First-principles data

orthorhombic ordered Ta0.5Nb0.5Ni3 (space group Pmm2) by DFT (r2SCAN) → bulk modulus B_0 237 GPa
delafossite CuO2Sc (space group R-3m), temperature: 300 by DFT (r2SCAN) → isotope-pure κ_ph at T = 300 K, averaged over directions (BTE, r2SCAN) 23.61 W/m·K, r2SCAN BTE 4ph share of heat-carrying phonon scattering at T = 300 K 17.6 %, phonon mean free path at which the normalized cumulative κ_L reaches 0.5 (BTE with r2SCAN, T = 300 K) 84.6 nm
Ge3Si (space group P3m1) by hybrid DFT (HSE06) → E_form 0.0 eV atom⁻¹
monoclinic AlCaHgNaS4 (space group Pc), (010) face by DFT (PBEsol) → specific surface energy 0.2 J m⁻²
orthorhombic O8SnTi3 (space group Immm) by G0W0@r2SCAN (with r2SCAN's spin-orbit coupling added) → computed G0W0+SOC direct–fundamental gap difference 0.00 eV
Te3Se3 (space group R3), Sb on Te's site by r2SCAN+rVV10, against HSE06's band edges → donor transition level below the conduction band minimum 1.04 eV, acceptor energy level E_A measured from the top of the valence band 0.24 eV, deepest defect transition level, from the nearer of the VBM and CBM 0.24 eV
Zn(OH)2·H2O (space group Cc) by DFT (r2SCAN) → maximum thickness-extensional electromechanical coupling k_t² 7.1 %, maximum longitudinal piezoelectric strain coefficient 9.2 pC/N, maximum longitudinal piezoelectric stress coefficient 0.50 C/m2, highest e31,f of a substrate-clamped film 0.37 C/m2, maximum longitudinal piezoelectric voltage coefficient 175.6 mV m/N, highest thin-film figure of merit for energy harvesting (e31,f²/ε) 2.7 GPa
monoclinic HfO3Rb2 (space group P21/m), (10-1) face by DFT (r2SCAN) → specific surface energy 0.2 J m⁻²
tetragonal AcC2Co (space group P41), temperature: 600, bands: hse06, carriers: electrons, doping: 19 by AMSET without the carriers' screening of phonons (r2SCAN's bands fitted to HSE06's, with spin-orbit coupling) → thermoelectric power from AMSET for 10¹⁹ electrons/cm³ at 600 K -434 uV/K, (S²σ)_max (n-type, T = 600 K, AMSET) 30.0 μW/(cm K²), peak n-type thermoelectric power factor S²σ at 600 K along the most favorable axis, from AMSET 42.4 μW/(cm K²), thermoelectric power factor (PF) anisotropy ratio, best/worst axis, with electron doping optimised for the best axis (AMSET, T = 600 K) 6.0, peak dimensionless figure of merit for electron carriers at 600 K with an assumed phonon thermal conductivity κ_ph 1.09
monoclinic FeGeHO4 (space group Pm) by r2SCAN+U → crystallographic density D_x 5.21 g/cm^3, decomposition energy (negative if stable) 56 meV per atom
monoclinic Ge2N6Sr5 (space group C2/m), gap: HSE06, wavelength: 193, period: 100, width: 30, height: 150 by r2SCAN with the gap of HSE06, with independent particles → Re(ñ) of the film at 193 nm 2.23, imaginary refractive index k of the film at 193 nm 1.12
monoclinic AsO3Sb (space group P21/c) by r2SCAN+rVV10 → E_form -1.3 eV atom⁻¹